Simulation summary

rutile-phase TiO2 containing 1 La and 1 V in place of Ti atoms per 8 formula units, lowest arrangement found, stress-free, space group P1, the ideal rutile cell's axes a ≤ b by PBEsol (remark: not checked against measurements; the rutile cell is partly reconstructed; the cell is polar, so this may be a frozen ferroelectric's response; undoped rutile TiO2 comes out much too soft; includes local shifts around the defects) -> polarization P from ionic displacements and formal charges 17.6 μC/cm2
perovskite SrTiO3 with 1 Mg and 2 Nb both substituting for Ti per 8 formula units, lowest arrangement found, stress-free, space group P1, pseudocubic axes a ≤ b ≤ c by r2SCAN+rVV10 (remark: not checked against measurements; the cell is polar, so this may be a frozen ferroelectric's response; its symmetry isn't settled; omits the quantum motion that keeps real SrTiO3 non-polar; includes local shifts around the defects) -> polarization P from ionic displacements and formal charges 5.9 μC/cm2
perovskite (BaTiO3)_8 containing 1 substitutional Hf at Ti positions, stress-free, space group R3m, pseudocubic axes a ≤ b ≤ c by LDA (remark: not checked against measurements; the cell is polar, so this may be a frozen ferroelectric's response; includes local shifts around the defects) -> polarization P from ionic displacements and formal charges 17.6 μC/cm2
rutile-structured TiO2 with Ta-for-Ti and N-for-O substitutions (1 and 1, respectively, per 16-f.u. supercell), lowest arrangement found, stress-free, space group Cm, the ideal rutile cell's axes a ≤ b by LDA (remark: not checked against measurements; functionals disagree on how polar it is; the cell is polar, so this may be a frozen ferroelectric's response; undoped rutile TiO2 comes out much too soft; includes local shifts around the defects) -> polarization P from ionic displacements and formal charges 2.4 μC/cm2
TiO2 in the rutile structure with In on 2 of the Ti sites and Li on 2 of the interstitial sites in 8 formula units, lowest arrangement found, stress-free, space group C2, the ideal rutile cell's axes a ≤ b by PBEsol (remark: not checked against measurements; the cell is polar, so this may be a frozen ferroelectric's response; undoped rutile TiO2 comes out much too soft; includes local shifts around the defects) -> polarization P from ionic displacements and formal charges 6.2 μC/cm2
SrTiO3 in its perovskite form, (111) film at +3% biaxial strain, space group Cc, pseudocubic axes a ≤ b ≤ c by LDA (remark: not checked against measurements; the cell is polar, so this may be a frozen ferroelectric's response; omits the quantum motion that keeps real SrTiO3 non-polar) -> polarization P from ionic displacements and formal charges 20.5 μC/cm2
anatase TiO2 supercell of 8 formula units with 1 Sc substituting for Ti and 1 Cl for O, lowest arrangement found, stress-free, space group P1, the ideal anatase cell's axes a ≤ b by r2SCAN+rVV10 (remark: not checked against measurements; functionals give different space groups; the cell is polar, so this may be a frozen ferroelectric's response; includes local shifts around the defects) -> polarization P from ionic displacements and formal charges 9.1 μC/cm2
periodic (101) heterostructure of rutile-structured TiO2 and HfO2, 1 and 1 cation planes in turn, stress-free, space group Pc, the ideal rutile cell's axes by PBEsol (remark: not checked against measurements; the cell is polar, so this may be a frozen ferroelectric's response; undoped rutile TiO2 comes out much too soft) -> polarization P from ionic displacements and formal charges 15.9 μC/cm2
perovskite cell of 4 SrTiO3 units with co-substitution of 1 Ti by Zn and 2 Sr by La, lowest arrangement found, stress-free, space group P1, pseudocubic axes a ≤ b ≤ c by r2SCAN+rVV10 (remark: not checked against measurements; the cell is polar, so this may be a frozen ferroelectric's response; omits the quantum motion that keeps real SrTiO3 non-polar; includes local shifts around the defects) -> polarization P from ionic displacements and formal charges 11.9 μC/cm2
perovskite SrTiO3 with 2 substitutional N_O and 1 V_O in 8 formula units, lowest arrangement found, stress-free, space group P1, pseudocubic axes a ≤ b ≤ c by PBEsol (remark: not checked against measurements; functionals disagree on whether it's polar; the cell is polar, so this may be a frozen ferroelectric's response; omits the quantum motion that keeps real SrTiO3 non-polar; includes local shifts around the defects) -> polarization P from ionic displacements and formal charges 8.6 μC/cm2
anatase TiO2 with 1 Ga for Ti and 1 P for Ti in 16 formula units, lowest arrangement found, stress-free, space group P1, the ideal anatase cell's axes a ≤ b by PBEsol (remark: not checked against measurements; the cell is polar, so this may be a frozen ferroelectric's response; includes local shifts around the defects) -> polarization P from ionic displacements and formal charges 9.9 μC/cm2
Ruddlesden-Popper-type Sr4Ti3O10, (001) film at +2% biaxial strain, space group Aea2, the ideal Ruddlesden-Popper cell's axes a ≤ b by LDA (remark: not checked against measurements; the cell is polar, so this may be a frozen ferroelectric's response) -> polarization P from ionic displacements and formal charges 14.9 μC/cm2